## Fe₂RhV (P4/mmm, #123)
r2SCAN results
ħω_p: 4.76 eV
√⟨v_F²⟩: 3.91 ×10⁵ m/s
ρ_0λ product: 9.50 ×10⁻¹⁶ Ω m²
lowest free-carrier plasma energy: 4.73 eV
Drude plasma energy (maximum over directions): 4.77 eV
resistivity scaling figure of merit ρλ for the best axis: 9.06 ×10⁻¹⁶ Ω m²

## Ge₂Mn₂Zr (I4/mmm, #139)
r2SCAN results
ħω_p: 4.02 eV
√⟨v_F²⟩: 4.56 ×10⁵ m/s
ρ_0λ product: 15.1 ×10⁻¹⁶ Ω m²
lowest free-carrier plasma energy: 3.72 eV
Drude plasma energy (maximum over directions): 4.57 eV
resistivity scaling figure of merit ρλ for the best axis: 13.2 ×10⁻¹⁶ Ω m²

## CeRh₂Sn (Amm2, #38)
r2SCAN results
ħω_p: 1.48 eV
√⟨v_F²⟩: 2.21 ×10⁵ m/s
ρ_0λ product: 55.7 ×10⁻¹⁶ Ω m²
lowest free-carrier plasma energy: 1.27 eV
Drude plasma energy (maximum over directions): 1.67 eV
resistivity scaling figure of merit ρλ for the best axis: 43.7 ×10⁻¹⁶ Ω m²

## AgCaInSc (F4̄3m, #216)
r2SCAN results
ħω_p: 4.49 eV
√⟨v_F²⟩: 5.71 ×10⁵ m/s
ρ_0λ product: 14.5 ×10⁻¹⁶ Ω m²

## Ge₄Sr₃Zn₄ (Immm, #71)
r2SCAN results
ħω_p: 2.11 eV
√⟨v_F²⟩: 4.26 ×10⁵ m/s
ρ_0λ product: 54.6 ×10⁻¹⁶ Ω m²
lowest free-carrier plasma energy: 1.16 eV
Drude plasma energy (maximum over directions): 2.96 eV
resistivity scaling figure of merit ρλ for the best axis: 30.5 ×10⁻¹⁶ Ω m²

## AgAu9Sn2 (P-1)
r2SCAN results
ħω_p: 4.68 eV
√⟨v_F²⟩: 7.49 ×10⁵ m/s
ρ_0λ product: 17.9 ×10⁻¹⁶ Ω m²
lowest free-carrier plasma energy: 4.44 eV
Drude plasma energy (maximum over directions): 4.94 eV
resistivity scaling figure of merit ρλ for the best axis: 16.5 ×10⁻¹⁶ Ω m²

## Ba3Pd9Sn2 (Immm)
r2SCAN results
ħω_p: 2.94 eV
√⟨v_F²⟩: 4.97 ×10⁵ m/s
ρ_0λ product: 30.7 ×10⁻¹⁶ Ω m²
lowest free-carrier plasma energy: 1.39 eV
Drude plasma energy (maximum over directions): 3.88 eV
resistivity scaling figure of merit ρλ for the best axis: 19.3 ×10⁻¹⁶ Ω m²

## Ag₄Au₅Mg (P4/mmm, #123)
r2SCAN results
ħω_p: 7.35 eV
√⟨v_F²⟩: 11.7 ×10⁵ m/s
ρ_0λ product: 11.1 ×10⁻¹⁶ Ω m²
lowest free-carrier plasma energy: 7.12 eV
Drude plasma energy (maximum over directions): 7.79 eV
resistivity scaling figure of merit ρλ for the best axis: 9.93 ×10⁻¹⁶ Ω m²

## InRh₂ (Pnma, #62)
r2SCAN results
ħω_p: 3.33 eV
√⟨v_F²⟩: 2.71 ×10⁵ m/s
ρ_0λ product: 13.2 ×10⁻¹⁶ Ω m²
lowest free-carrier plasma energy: 2.91 eV
Drude plasma energy (maximum over directions): 3.60 eV
resistivity scaling figure of merit ρλ for the best axis: 11.5 ×10⁻¹⁶ Ω m²

## As₃C₃Nb₂Ta₄ (C2/c, #15)
r2SCAN results
ħω_p: 4.57 eV
√⟨v_F²⟩: 6.14 ×10⁵ m/s
ρ_0λ product: 15.0 ×10⁻¹⁶ Ω m²
lowest free-carrier plasma energy: 4.43 eV
Drude plasma energy (maximum over directions): 4.79 eV
resistivity scaling figure of merit ρλ for the best axis: 14.3 ×10⁻¹⁶ Ω m²

## Ir₂Ni₅Zn (Fmm2, #42)
r2SCAN results
ħω_p: 4.28 eV
√⟨v_F²⟩: 2.71 ×10⁵ m/s
ρ_0λ product: 9.19 ×10⁻¹⁶ Ω m²
lowest free-carrier plasma energy: 3.73 eV
Drude plasma energy (maximum over directions): 4.92 eV
resistivity scaling figure of merit ρλ for the best axis: 7.08 ×10⁻¹⁶ Ω m²

## C₃Nb₂Ta₄Zn₃ (C2/c, #15)
r2SCAN results
ħω_p: 2.41 eV
√⟨v_F²⟩: 3.56 ×10⁵ m/s
ρ_0λ product: 33.6 ×10⁻¹⁶ Ω m²
lowest free-carrier plasma energy: 2.35 eV
Drude plasma energy (maximum over directions): 2.54 eV
resistivity scaling figure of merit ρλ for the best axis: 31.3 ×10⁻¹⁶ Ω m²